Within r2SCAN meta-GGA, the (010) face of V$_{4}$Rh (C2/m, No. 12) (8.3 Å thin film) is found to have a work function φ of 4.54 eV.

The (001) surface of TiW2 (I4/mmm) (14.2 Å film) was studied in DFT (PBEsol), where its work function φ equals 4.20 eV.

The (010) face of CoCu$_{2}$Al$_{4}$ (Cm, No. 8) (4.1 Å thin film) was studied in HISS (remark: doubtful), where its work function φ equals 4.31 eV.

Within SG4, the (001) face of La$_{8}$PdSn$_{2}$ (C2/m, No. 12) (19.3 Å thin film) is found to have a work function φ of 2.94 eV.